Calculated properties

[r2SCAN with HSE06 band edges] CaFe2O4-type CaCo2O4, Ni-for-Co substitution (Ni_Co), Wyckoff 4c, x = 0.06, y = 0.25, z = 0.39, in the chemical potential limit that most favors the defect: formation energy at the VBM for charge state +1 = -0.87 eV, formation energy at the VBM for charge state 0 = 0.45 eV, formation energy at the VBM for charge state -1 = 2.20 eV
[r2SCAN with HSE06 band edges] Ti(SeO3)2 (P2_1/c), interstitial H (H_i), in the growth regime where the defect forms most readily: formation energy at the VBM for charge state +1 = -1.93 eV, formation energy at the VBM for charge state 0 = 1.45 eV, formation energy at the VBM for charge state -1 = 5.00 eV
[r2SCAN+rVV10 with HSE06 band edges] Ca2MgAs2 (Cmc2_1), Se-for-As substitution (Se_As), 4a position (0, 0.18, 0.75), optimal growth conditions for forming this defect: formation energy at the VBM for charge state +1 = -0.49 eV, formation energy at the VBM for charge state 0 = 1.38 eV, formation energy at the VBM for charge state -1 = 3.77 eV
[r2SCAN+rVV10 with HSE06 band edges] 2H-molybdenum(IV) telluride, Mo monovacancy (V_Mo), in the growth regime where the defect forms most readily: formation energy at the VBM for charge state +2 = 2.87 eV, formation energy at the VBM for charge state +1 = 2.67 eV, formation energy at the VBM for charge state 0 = 2.93 eV, formation energy at the VBM for charge state -1 = 3.64 eV, formation energy at the VBM for charge state -2 = 4.56 eV, formation energy at the VBM for charge state -3 = 5.83 eV
[r2SCAN with HSE06 band edges] wurtzite GaN (P63mc), interstitial N, in the growth that favours it most: formation energy at the VBM for charge state +3 = 3.44 eV, formation energy at the VBM for charge state +2 = 3.36 eV, formation energy at the VBM for charge state +1 = 3.71 eV, formation energy at the VBM for charge state 0 = 5.71 eV, formation energy at the VBM for charge state -1 = 8.33 eV
[r2SCAN with HSE06 band edges] ZnAlPSe (R3m), O-for-P substitution (O_P), in the growth regime where the defect forms most readily: formation energy at the VBM for charge state +1 = 1.12 eV, formation energy at the VBM for charge state -1 = 4.71 eV
[r2SCAN+rVV10 with HSE06 band edges] Ge4SeS3 (P-1), Ga on Ge's site, site 2i at 0.38 0.25 0.88, in the growth that favours it most: formation energy at the VBM for charge state 0 = 1.12 eV, formation energy at the VBM for charge state -1 = 1.67 eV
[r2SCAN with HSE06 band edges] BeCdGe2P4 (I-4), Ge antisite on the Be site (Ge_Be), in the growth regime where the defect forms most readily (remark: further charges may be stable): formation energy at the VBM for charge state +2 = -0.89 eV, formation energy at the VBM for charge state +1 = 0.06 eV, formation energy at the VBM for charge state 0 = 1.34 eV
[r2SCAN with HSE06 band edges] RbTmO2 (R-3m), O monovacancy (V_O), in the growth regime where the defect forms most readily (remark: further charges may be stable): formation energy at the VBM for charge state +2 = -3.83 eV, formation energy at the VBM for charge state +1 = -1.18 eV, formation energy at the VBM for charge state 0 = 3.04 eV
[r2SCAN+rVV10 with HSE06 band edges] MgIn2SnAs4 (I-42m), In antisite on the Mg site (In_Mg), in the growth regime where the defect forms most readily: formation energy at the VBM for charge state +1 = -0.64 eV, formation energy at the VBM for charge state 0 = 0.27 eV
[r2SCAN+rVV10 with HSE06 band edges] Mo2Se3S (P3m1), Mo vacancy, site 1b at 1/3 2/3 0.49, in the growth that favours it most: formation energy at the VBM for charge state -4 = 7.86 eV
[r2SCAN with HSE06 band edges] zinc-blende boron monoarsenide, Be-for-B substitution (Be_B), in the growth regime where the defect forms most readily: formation energy at the VBM for charge state 0 = 1.26 eV, formation energy at the VBM for charge state -1 = 1.34 eV